First-principles data

Crystal & Space group & Case & Theory & Distance between Gd and its nearest neighbor C in the 0 charge state [Å] & Gd displacement from the ideal lattice site, charge state 0 [Å] \\
\hline
3C-SiC & F-43m & Gd on C's site & r2SCAN meta-GGA & 2.45 & 0.89 \\